Ru in P63/mmc, randomly placed Pt atoms on Ru sites, 3.1 per 100 lattice sites
functional: DFT (PBEsol)
typical nearest-neighbour Pt–Pt separation: 3.72 Å
typical shortest Pt–Ru distance for each Pt atom: 2.65 Å
typical nearest-neighbour Ru–Ru separation: 2.61 Å